Computed values

Task: estimate the PET-OMat-S (machine-learned potential) result for AuRuV$_2$O$_7$ [#5].
Answer: G$_{VRH}$ 40.28 GPa and aggregate Young's modulus Y (VRH) 105.3 GPa

Q: What does MACE-MPA-0 (machine-learned potential) give for PbGe [#216] (using the SnGe cell parameters)?
A: The G$_{VRH}$ is 14.53 GPa, the aggregate Young's modulus Y (VRH) is 41.20 GPa, the C$_{11}$ is 93.19 GPa, the C$_{12}$ is 78.81 GPa and the C$_{44}$ is 23.19 GPa.